Calculated properties

At the r²SCAN level, BaCuOsO6 [C2] shows a hole effective mass along a of 1.9 mₑ and a m_h* along b of 2.6 mₑ.
According to r²SCAN, orthorhombic YWN₃ [Cmcm] has an effective mass of holes in the c direction of 0.50 mₑ, a hole effective mass along a of 1.4 mₑ and a m_h* along b of 32 mₑ.
At the r²SCAN level, tetragonal K₂Zn₆O₇ [P4₂/mnm] shows an effective mass of holes in the c direction of 0.88 mₑ.
According to r²SCAN, calcite calcium carbonate [R-3c] has a hole eff. mass (ab plane) of 2.6 mₑ and an effective mass of holes in the c direction of 7.5 mₑ.
According to r²SCAN, hexagonal CaAgAs [P6₃mc] has a hole eff. mass (ab plane) of 0.14 mₑ and an effective mass of holes in the c direction of 0.75 mₑ.
According to r2SCAN+rVV10, C13H14O2S2 [P-1] has a hole mass 22° off [111] of 9.5 mₑ, a hole mass 5° off [1−11] of 13 mₑ and a hole mass 12° off [10−1] of 21 mₑ.
At the r2SCAN+rVV10 level, trigonal BaSr₂Po₃ [P-3m1] shows a hole eff. mass (ab plane) of 0.61 mₑ and an effective mass of holes in the c direction of 0.59 mₑ.
At the r²SCAN level, HoSeF [Pnma] shows a m_h* along b of 0.27 mₑ, an effective mass of holes in the c direction of 1.2 mₑ and a hole effective mass along a of 1.4 mₑ.
According to r2SCAN+rVV10, monoclinic C₁₅H₁₅BrN₄ [P2₁/m] has an effective mass of holes in the c direction of 4.6 mₑ, a m_h* along b of 12 mₑ and an effective mass of holes normal to the (100) plane of 14 mₑ.
At the r2SCAN+rVV10 level, triclinic C₁₃H₁₃AgN₂O₂S [P-1] shows a hole effective mass along a of 0.73 mₑ.
At the r²SCAN level, Li2CuMgF6 [P1] shows a hole mass 9° off [01−1] of 30 mₑ.
At the r²SCAN level, trigonal RbInSiO₄ [P31c] shows a hole eff. mass (ab plane) of 9.3 mₑ and an effective mass of holes in the c direction of 3.5 mₑ.
At the r²SCAN level, orthorhombic Cd₂ZnSnF₈ [Cmmm] shows a m_h* along b of 0.96 mₑ, an effective mass of holes in the c direction of 2.1 mₑ and a hole effective mass along a of 11 mₑ.
At the r²SCAN level, monoclinic RbPdInF₆ [C2] shows an effective hole mass along a direction 18° from the a axis of 18 mₑ and a m_h* along b of 37 mₑ.
At the r²SCAN level, tetragonal Sm₂O₂Te [I4/mmm] shows a hole eff. mass (ab plane) of 0.35 mₑ and an effective mass of holes in the c direction of 3.4 mₑ.
According to r2SCAN+U+rVV10, monoclinic BaMnCl₅ [Cc] has a hole mass 4° off [10−1] of 1.2 mₑ, a hole mass 5° off [101] of 9.8 mₑ and a m_h* along b of 20 mₑ.
At the r²SCAN level, monoclinic K₅CmMo₄O₁₆ [P2/m] shows a hole mass 2° off [101] of 16 mₑ and a m_h* along b of 20 mₑ.
According to r2SCAN+rVV10, Cu2MoS4 [P-42m] has a hole eff. mass (ab plane) of 1.2 mₑ and an effective mass of holes in the c direction of 1.0 mₑ.
According to r2SCAN+rVV10, monoclinic C₃H₈NaO₆P [P2₁/c] has an effective hole mass along a direction 19° from the a axis of 3.6 mₑ, an effective hole mass along a direction tilted 19° from the normal to the a–b plane of 5.2 mₑ and a m_h* along b of 9.3 mₑ.
According to r²SCAN, orthorhombic Fr₂AgF₄ [Cmce] has a m_h* along b of 1.0 mₑ and an effective mass of holes in the c direction of 1.0 mₑ.
At the r²SCAN level, orthorhombic Na₂RhH₅ [Pnma] shows an effective mass of holes in the c direction of 13 mₑ, a m_h* along b of 15 mₑ and a hole effective mass along a of 21 mₑ.
According to r2SCAN+rVV10, monoclinic KHgAuSe₂ [P2/c] has an effective mass of holes normal to the (100) plane of 0.55 mₑ, a m_h* along b of 0.67 mₑ and an effective mass of holes in the c direction of 1.1 mₑ.
According to r2SCAN+rVV10, orthorhombic Cs₂NaAlSb₂ [Ibam] has a hole effective mass along a of 1.1 mₑ, an effective mass of holes in the c direction of 1.3 mₑ and a m_h* along b of 6.9 mₑ.
According to r2SCAN+rVV10, tetragonal ordered AlSb₀.₅P₀.₅ [I-42d] has a hole eff. mass (ab plane) of 0.66 mₑ and an effective mass of holes in the c direction of 0.49 mₑ.
According to r²SCAN, monoclinic Rb₃Na₂ReO₆ [C2/m] has a hole mass 2° off [101] of 2.3 mₑ and a m_h* along b of 24 mₑ.
According to r²SCAN, Ca3PbS4 [Pmmm] has a m_h* along b of 0.19 mₑ, an effective mass of holes in the c direction of 0.68 mₑ and a hole effective mass along a of 1.1 mₑ.
At the r²SCAN level, orthorhombic KSO₃Cl (potassium chlorosulfonate) [Pnma] shows a m_h* along b of 4.1 mₑ.
According to r2SCAN+rVV10, RbNbOCl4 [C2] has an effective hole mass along a direction 3° from the a axis of 1.8 mₑ, an effective hole mass along a direction tilted 3° from the normal to the a–b plane of 8.5 mₑ and a m_h* along b of 9.0 mₑ.
According to r2SCAN+U, tetragonal CeMn₂Ge₄O₁₂ [P4/nbm] has a hole eff. mass (ab plane) of 12 mₑ and an effective mass of holes in the c direction of 25 mₑ.
At the r2SCAN+rVV10 level, monoclinic C₃H₉NOSi [P2₁/c] shows a hole band mass in a direction inclined at 8° to [001] of 4.5 mₑ, a m_h* along b of 8.5 mₑ and a hole effective mass at 8° from the a* axis of 14 mₑ.
According to r2SCAN+U, triclinic CuMn₂(PO₄)₂ [P-1] has a hole mass 22° off [101] of 1.3 mₑ, a hole mass 26° off [1−10] of 3.1 mₑ and a hole mass 21° off [110] of 17 mₑ.
At the r2SCAN+rVV10 level, monoclinic CsK₃Cu₂P₂ [Pm] shows a m_h* along b of 2.9 mₑ, an effective hole mass along a direction 3° from the a axis of 3.2 mₑ and an effective hole mass along a direction tilted 3° from the normal to the a–b plane of 24 mₑ.